{"formula": "Cs2Na2HgAs2", "sg": "R-3m", "xc": "DFT (PBEsol)", "remark": "doubtful", "mean electronic relative permittivity": 5.999, "long-wavelength refractive index (mean over directions)": 2.449}
{"formula": "ZnWO4", "sg": "I41/a", "xc": "AM05", "mean electronic relative permittivity": 5.066, "long-wavelength refractive index (mean over directions)": 2.251, "birefringence (extraordinary less ordinary index)": -0.142, "lab value": "ZnWO4 (P2/c): refractive index 2.19 (single crystal, at 633 nm)"}
{"formula": "GaK2LuO4", "sg": "P2/m, No. 10", "xc": "AM05", "mean electronic relative permittivity": 3.837, "long-wavelength refractive index (mean over directions)": 1.959}
{"formula": "zinc thioaluminate", "sg": "P-42m, No. 111", "xc": "r2SCAN+D3(BJ)", "mean electronic relative permittivity": 4.785, "long-wavelength refractive index (mean over directions)": 2.188, "birefringence (extraordinary less ordinary index)": 0.008}
{"formula": "zinc sulfide", "sg": "P63mc, No. 186", "case": "at 2.5 GPa", "xc": "r2SCAN+D3(BJ)", "mean electronic relative permittivity": 5.433, "long-wavelength refractive index (mean over directions)": 2.331, "birefringence (extraordinary less ordinary index)": 0.003, "lab value": "ZnS (cubic, F-43m) at ambient pressure: electronic permittivity 5.13; ZnS (phase not stated) at ambient pressure: refractive index 2.4 (at 532 nm); ZnS (wurtzite, P63mc) at ambient pressure: size of the birefringence 0.004 (single crystal, at 1400 nm)"}
{"formula": "Ca2BiSbO6", "sg": "R-3", "xc": "r2SCAN meta-GGA", "mean electronic relative permittivity": 4.508, "long-wavelength refractive index (mean over directions)": 2.123, "birefringence (extraordinary less ordinary index)": -0.103}
{"formula": "anti-Ruddlesden–Popper Bi2Ca4O", "xc": "EV93", "remark": "doubtful", "mean electronic relative permittivity": 11.36, "long-wavelength refractive index (mean over directions)": 3.370}
{"formula": "Br3Cl3N2Y4", "sg": "Cm, No. 8", "xc": "DFT (PBEsol)", "mean electronic relative permittivity": 4.189, "long-wavelength refractive index (mean over directions)": 2.047}
{"formula": "AsBrZn2", "sg": "P-4m2, No. 115", "xc": "DFT (PBEsol)", "remark": "doubtful", "mean electronic relative permittivity": 7.787, "mean lattice thermal conductivity at 300 K [W/(m K)]": 1.741, "lattice thermal conductivity across the c axis at 300 K [W/(m K)]": 2.085, "lattice thermal conductivity along the c axis at 300 K [W/(m K)]": 1.053, "mean lattice thermal conductivity at 300 K with a single isotope of each element [W/(m K)]": 1.757, "long-wavelength refractive index (mean over directions)": 2.791}
{"formula": "Al3GaInSb5", "sg": "Imm2, No. 44", "xc": "DFT (PBEsol)", "remark": "doubtful", "mean electronic relative permittivity": 15.88, "long-wavelength refractive index (mean over directions)": 3.984}
{"formula": "AsF8PTl2", "sg": "C2, No. 5", "xc": "r2SCAN meta-GGA", "mean electronic relative permittivity": 2.584, "long-wavelength refractive index (mean over directions)": 1.607}
{"formula": "CdK2STe3Th", "sg": "Pm, No. 6", "xc": "r2SCAN meta-GGA", "mean electronic relative permittivity": 5.377, "long-wavelength refractive index (mean over directions)": 2.319}
{"formula": "InNa3P2", "sg": "Ibam, No. 72", "case": "-3% (001) biaxial strain", "xc": "r2SCAN meta-GGA", "mean electronic relative permittivity": 6.672, "long-wavelength refractive index (mean over directions)": 2.583}
{"formula": "Hg2Mg2SSe3", "sg": "Pm, No. 6", "xc": "DFT (PBEsol)", "remark": "doubtful", "mean electronic relative permittivity": 7.645, "long-wavelength refractive index (mean over directions)": 2.765}
{"formula": "BeTe3Zn2", "sg": "Cc, No. 9", "xc": "r2SCAN meta-GGA", "mean electronic relative permittivity": 7.535, "long-wavelength refractive index (mean over directions)": 2.745}
{"formula": "Au2O3SY2", "sg": "Pm, No. 6", "xc": "DFT (PBEsol)", "mean electronic relative permittivity": 6.437, "long-wavelength refractive index (mean over directions)": 2.537}
{"formula": "CdO2Rb2", "sg": "Ibam, No. 72", "xc": "r2SCAN meta-GGA", "mean electronic relative permittivity": 3.401, "long-wavelength refractive index (mean over directions)": 1.844}
{"formula": "O6Sc3Y", "sg": "R-3, No. 148", "xc": "r2SCAN meta-GGA", "mean electronic relative permittivity": 4.034, "long-wavelength refractive index (mean over directions)": 2.009, "birefringence (extraordinary less ordinary index)": -0.121}
{"formula": "MgTe", "sg": "F-43m", "xc": "r2SCAN+D4", "mean electronic relative permittivity": 4.959, "long-wavelength refractive index (mean over directions)": 2.227, "birefringence (extraordinary less ordinary index)": 0.000}
{"formula": "LiO4Rb2Tc", "sg": "I-4, No. 82", "xc": "r2SCAN meta-GGA", "remark": "doubtful", "mean electronic relative permittivity": 3.849, "long-wavelength refractive index (mean over directions)": 1.962}
{"formula": "CsH2K4RbTe2", "sg": "I4/mmm, No. 139", "case": "-4.5% strain along [110], no Poisson relaxation", "xc": "DFT (PBEsol)", "mean electronic relative permittivity": 4.137, "long-wavelength refractive index (mean over directions)": 2.034}
{"formula": "Br6Rb2Zr", "sg": "Fm-3m, No. 225", "xc": "DFT-LDA", "mean electronic relative permittivity": 3.582, "long-wavelength refractive index (mean over directions)": 1.893, "birefringence (extraordinary less ordinary index)": 0.000}
{"formula": "CFLaO3", "sg": "P-62m, No. 189", "xc": "r2SCAN+D4", "mean electronic relative permittivity": 3.103, "long-wavelength refractive index (mean over directions)": 1.762, "birefringence (extraordinary less ordinary index)": 0.123}
{"formula": "RbKZn2P2", "sg": "P-3m1", "xc": "DFT (PBEsol)", "remark": "doubtful", "mean electronic relative permittivity": 8.260, "long-wavelength refractive index (mean over directions)": 2.874}
{"formula": "MgSTe2Zn2", "sg": "Imm2, No. 44", "xc": "r2SCAN meta-GGA", "mean electronic relative permittivity": 6.257, "long-wavelength refractive index (mean over directions)": 2.501}
{"formula": "wurtzite silicon carbide", "case": "+0.8% (11-20) biaxial strain", "xc": "DFT-LDA", "mean electronic relative permittivity": 7.097, "long-wavelength refractive index (mean over directions)": 2.664, "lab value": "unstrained SiC (2H, P63mc): electronic permittivity 6.51 (in the basal plane), refractive index 2.6686 (at 500 nm)"}
{"formula": "rubidium magnesium hydride", "sg": "R-3m, No. 166", "xc": "DFT (PBEsol)", "mean electronic relative permittivity": 3.488, "long-wavelength refractive index (mean over directions)": 1.868, "birefringence (extraordinary less ordinary index)": 0.035}
{"formula": "BF5Li2", "sg": "I41/amd, No. 141", "xc": "DFT (PBEsol)", "mean electronic relative permittivity": 1.906, "long-wavelength refractive index (mean over directions)": 1.381, "birefringence (extraordinary less ordinary index)": -0.011}
{"formula": "Br2Cl4Fr2KSc", "sg": "I4/mmm, No. 139", "xc": "r2SCAN meta-GGA", "mean electronic relative permittivity": 2.783, "long-wavelength refractive index (mean over directions)": 1.668, "birefringence (extraordinary less ordinary index)": 0.017}
{"formula": "InO3Sb", "sg": "Pnma, No. 62", "xc": "r2SCAN meta-GGA", "mean electronic relative permittivity": 5.415, "long-wavelength refractive index (mean over directions)": 2.327}
{"formula": "OsAs4", "sg": "C2221", "xc": "DFT (PBEsol)", "remark": "doubtful", "mean electronic relative permittivity": 25.18, "long-wavelength refractive index (mean over directions)": 5.018}
{"formula": "NaLi3ZrSe4", "sg": "P-43m", "xc": "HLE16", "mean electronic relative permittivity": 3.154, "long-wavelength refractive index (mean over directions)": 1.776, "birefringence (extraordinary less ordinary index)": 0.000}